compound  space group  system  functional  remark  smallest-magnitude principal component of the indium-115 hyperfine interaction [MHz]  indium-115 hyperfine tensor eigenvalue with the second-largest absolute value [MHz]  largest-magnitude principal value of the ¹¹⁵In hyperfine tensor [MHz]
cubic In2O3  -  interstitial O, charge +1, spin 1/2, about C1 symmetry, nucleus: In with 5 O at 2.07 to 2.20 Å, 2.92 Å from the atom with the most spin  HSE06 hybrid DFT  the isotropic part lacks core polarization  -0.61  -5.57  -6.07
InGaZnO4  P2/m  Tc dopant on a Ga site, Ga and Zn ordered in rows, charge +3, spin 1/2, about Cs symmetry, nucleus: In with 6 O at 2.11 to 2.37 Å, 3.7 Å from the atom with the most spin, mean of 2 alike  HSE06 hybrid DFT  the isotropic part lacks core polarization  4.95  5.18  8.09